Computed values

Within r2SCAN+rVV10, La2NTe (Cccm) is found to have an enthalpy of formation of -1.73 eV atom⁻¹.

OsY4Cl4 (C2/c) was studied in r2SCAN+rVV10, where its enthalpy of formation equals -1.79 eV atom⁻¹.

Within r2SCAN, Zn2Sc (P63/mmc) is found to have an enthalpy of formation of -0.39 eV atom⁻¹.

W3ThK2O12 (R-3m) was studied in r2SCAN, where its enthalpy of formation equals -2.59 eV atom⁻¹.

PtRhCo6 (P4/mmm) was studied in r2SCAN, where its enthalpy of formation equals -0.04 eV atom⁻¹.

Within r2SCAN+rVV10, NaAcI4 (C2/m) is found to have an enthalpy of formation of -1.63 eV atom⁻¹.

Within r2SCAN, Ni8LaP5 (Pmmn) is found to have an enthalpy of formation of -0.70 eV atom⁻¹.

CuKRbF4 (Cmcm) was studied in r2SCAN+U, where its enthalpy of formation equals -2.56 eV atom⁻¹.

Within r2SCAN, BaPdPtO6 (P312) is found to have an enthalpy of formation of -1.06 eV atom⁻¹.

Within r2SCAN, Ir6WTi (P-6m2) is found to have an enthalpy of formation of -0.60 eV atom⁻¹.

Within r2SCAN, Al4Co5Hf (P4/mmm) is found to have an enthalpy of formation of -0.47 eV atom⁻¹.

CeLi2S3 (C2/c) was studied in r2SCAN, where its enthalpy of formation equals -1.77 eV atom⁻¹.